DFT results

the gas-phase dissociation Sn(nBu)Cl2⁻ → Sn(nBu)Cl⁻ + Cl was studied in ωB97M-V//ωB97X-D3(BJ) (remark: not checked against measurements), where its dissociation energy at 0 K equals 4.45 eV.
Within GGA-PBEsol, manganese at the sigma-3 (110) CSL twist boundary of body-centred cubic Mo (one solute atom per 0.84 nm²) (remark: only its sign in r2SCAN was checked against measurements) is found to have a Rice-Wang change in the work of separation per solute atom (negative if embrittling) (solute at its most stable site on either fracture surface) of -0.17 eV.
neutral loss of OH on electron ionization of gaseous Rh(OH)3 (products: Rh(OH)2⁺ + OH + 2 e⁻) was studied in r2SCAN-D4//ωB97X-D3(BJ) (remark: not checked against measurements; a ground state's spin is unsure), where its thermochemical threshold energy at 0 K equals 12.00 eV.
CO2 adsorbed on AlN(0001), with NH2 on three in four of the top Al atoms and NH3 on the rest (coverage 1.00 per nm², reacted: CH2NO2 (with NH2 from the surface, on Al)) was studied in ωB97M-V//r2SCAN+rVV10 (remark: not checked against measurements; the slab has an unscreened polarization field; other products may be lower), where its reactive adsorption energy from the gas (negative if exothermic) equals -0.98 eV.
Within r2SCAN on r2SCAN+rVV10 geometries, a Cl atom (bonded to Ge of the surface) of reacted ClF3 (split into Cl (on Ge) and 3 × F (on Ge)) on bare (100)-oriented germanium surface with asymmetric dimers in a primitive (2×2) pattern (coverage 0.78 per nm²) (remark: other products may be lower) is found to have a Bader charge of Cl (ground state) of -0.53 e, a Bader charge of Cl (with the core hole, counting its charge) of 0.10 e and an adsorbate's gain of Bader electrons with the core hole (which overstates the charge transfer) of 0.35.
Within harmonic transition-state theory on rev-vdW-DF2, the fragmentation of surface-bound Rh(cyclo[C(CHCH3)CHCHCHCH])(chd) into Rh(chd) and cyclo[C(CHCH3)CHCHCHCH] adsorbates on rhodium (111) (chd: 1,3-cyclohexadiene) (remark: this method missed its lab check on barriers; the barrier may be far too high, as the path may not begin at the reactant's lowest pose; the saddle is mainly another motion than the bond's breaking) is found to have a log10 of the forward rate constant in s⁻¹ (200 °C) of 6.5, a log10 of the forward rate constant in s⁻¹ (300 °C) of 7.6, a log10 of the forward rate constant in s⁻¹ (400 °C) of 8.4 and a log10 of the backward rate constant in s⁻¹ (300 °C, per site at unit coverages) of 3.2.
the sodium–tellurium neutral-atom pair in isolation (lowest electronic state found) was studied in scalar-relativistic r2SCAN, where its highest occupied orbital energy (0.7 Å apart) equals -4.40 eV, its highest occupied orbital energy (0.8 Å apart) equals -5.17 eV, its highest occupied orbital energy (0.9 Å apart) equals -5.06 eV, its highest occupied orbital energy (1 Å apart) equals -5.05 eV, its highest occupied orbital energy (1.1 Å apart) equals -5.02 eV and its highest occupied orbital energy (1.2 Å apart) equals -4.96 eV.
Within r2SCAN meta-GGA, an O atom (bonded to 2 In and 2 Zn; 3.11 Å from the defect) at interstitial H (charge -1; as a hydroxyl; nearest metals Zn at 2.4 Å, Zn at 2.4 Å, Zn at 2.6 Å, In at 2.9 Å and In at 3.0 Å) in a-InGaZnO (In:Ga:Zn = 2:1:2) (remark: such values missed their lab check; a learned potential made the glass; it may ionize in a larger cell; metals trap two of the electrons, and in HSE06 such forms are almost never as stable as charge +1; includes a lasting rearrangement of the glass; the sign means little, as η is near 1) is found to have a quadrupole coupling C_Q of ¹⁷O of 3.06 MHz and a field-gradient asymmetry η of 0.96.
the reaction W((CH3)3CN)2(CH3NCH2)(N(CH3)2)* → W((CH3)3CN)2(N(CH3)2)* + CH3NCH2* on Si-terminated tetragonal WSi2(112) was studied in r2SCAN+rVV10//rev-vdW-DF2 (remark: the same calculation in rev-vdW-DF2 missed its lab check; the barrier may be too low, as DFT didn't follow the whole path), where its activation barrier from the adsorbed reactant equals 0.54 eV.
Within r2SCAN+rVV10, the reaction Al-O + NH3 → Al-NH2 + H-O of one molecule with one Al-O bond in a-Al2O3 (at one 1.91 Å bond picked as typical, with the attacked Al bonded to 5 O, and the leaving O to 4 Al at angles of 91°, 92° and 156° to the bond) (remark: barely checked against measurements; a learned potential made the glass; other bonds change too; probably about 0.2 eV too low, to judge by coupled cluster on molecules; the search is unsure in glasses with a metal; the attacked bond doesn't fully break) is found to have a transition-state energy (relative to the free gas and the empty glass) of 2.34 eV.
Within scalar-relativistic r2SCAN, an isolated pair of neutral P and Cu atoms (lowest electronic state found, the interaction energy over the bare nuclei's repulsion) (remark: not checked against measurements) is found to have a screening function (0.2 Å apart) of 0.265, a screening function (0.25 Å apart) of 0.207, a screening function (0.3 Å apart) of 0.163, a screening function (0.35 Å apart) of 0.128, a screening function (0.4 Å apart) of 0.101 and a screening function (0.45 Å apart) of 0.0815.
Cu5As2 in Ibam (r2SCAN structure, axes c < a < b) was studied in LAK + Boltzmann transport with a constant mean free path (remark: the same calculation in r2SCAN missed its lab check), where its ordinary weak-field Hall coefficient at 295 K (negative if electron-like) (field along a) equals 1.04 ×10⁻¹⁰ m³/C, its ordinary weak-field Hall coefficient at 295 K (negative if electron-like) (field along b) equals 1.18 ×10⁻¹⁰ m³/C, its ordinary weak-field Hall coefficient at 295 K (negative if electron-like) (field along c) equals 1.61 ×10⁻¹⁰ m³/C and its ordinary weak-field Hall coefficient at 295 K (negative if electron-like) (averaged over directions) equals 1.27 ×10⁻¹⁰ m³/C.
the gas-phase dissociative electron attachment e⁻ + Zr(NMe2)2(OH)2 → Zr(NMe2)2(OH) + OH⁻ was studied in r2SCAN-D4//ωB97X-D3(BJ) (remark: not checked against measurements), where its thermochemical threshold energy at 0 K equals 3.63 eV.
trifluoroacetylacetone (enol) adsorbed on bare Co(0001) (coverage 1.19 per nm², intact) was studied in vdW-DF2, where its shortest bond from adsorbate C to surface Co equals 2.05 Å.
the argon–cesium neutral-atom pair in isolation (lowest electronic state found, relative to the separate atoms) was studied in scalar-relativistic MP2 (remark: not checked against measurements), where its interaction energy (2.6 Å apart) equals 1.152 eV, its interaction energy (2.8 Å apart) equals 0.582 eV, its interaction energy (3 Å apart) equals 0.296 eV, its interaction energy (3.25 Å apart) equals 0.132 eV, its interaction energy (3.5 Å apart) equals 0.066 eV and its interaction energy (3.75 Å apart) equals 0.037 eV.
Within PBEsol ΔSCF on r2SCAN+rVV10 geometries, a Si atom (in C3H9Si; bonded to 3 C, and to Ir of the surface) of reacted SiMe3Cl (split into C3H9Si (on Ir) and Cl (on Ir)) on uncovered (111) face of iridium (coverage 0.98 per nm²) (remark: its lab check passed, but had no case like this; other products may be lower) is found to have a core-level Si 2p3/2 binding energy (from the Fermi level, calibrated to one measured line) of 98.92 eV.